Calculated properties

V7SiAl4C4 (P-3m1), pair arrangement: intermediate by HSE06 (remark: doubtful: it includes the strain energy of another functional's geometry) => binding energy Eb of the defect pair (negative for attraction) 0.582 eV